Simulation summary

We ran a collision-limit estimate on ωB97M-V//PBE0-D3(BJ) on the gas-phase reaction Zn(allyl)2 → Zn(allyl) + allyl (remark: not checked against measurements) and found that its upper limit of log10 k∞ (k∞ in s⁻¹) at 200 °C is -6.2, its upper limit of log10 k∞ (k∞ in s⁻¹) at 300 °C is -1.7 and its upper limit of log10 k∞ (k∞ in s⁻¹) at 400 °C is 1.5.